DFT results

| Formula | Space group | Functional | Distance from Re to its farthest first-shell neighbor [Å] |
|---|---|---|---|
| W2MoReS8 | Pmm2, orthorhombic | PBE+D3(BJ) | 2.404 |